First-principles data

formula  space group  functional  average volume per atom [A^3/atom]
BaSrRu2O6  #44  MACE-MPA-0 (machine-learned potential)  13